- rhombohedral CuAl<sub>4</sub> [R-3m], cell parameters taken from AgAl<sub>4</sub>: BEEF-vdW density of electronic states g(E) within roughly 0.2 eV on either side of the Fermi level 0.408 states/eV per atom, polarization-averaged intraband plasma energy 8.845 eV, ħω_p,ab 9.137 eV, Drude ħω_p (c-axis component) 8.229 eV, mean ρ<sub>0</sub> × λ over crystal directions 7.700 10⁻¹⁶ Ω m², in-plane ρλ product 7.210 10⁻¹⁶ Ω m²